According to r²SCAN, Mn5NiS8 (space group F-43m) has an ε2^inter(0.5 eV) of 33, an ε2^inter(0.75 eV) of 21, an ε2^inter(1 eV) of 15, an ε2^inter(1.25 eV) of 13, an ε2^inter(1.5 eV) of 7.3 and an ε2^inter(2 eV) of 7.0.